First-principles data

| crystal | space group | theory | calculated smallest direct band-gap energy Eg,dir [eV] | bandgap calculated with spin–orbit coupling (SOC) [eV] |
|---|---|---|---|---|
| BeIn2SiN4 | I-4 | HSE06 | 2.95 | 2.92 |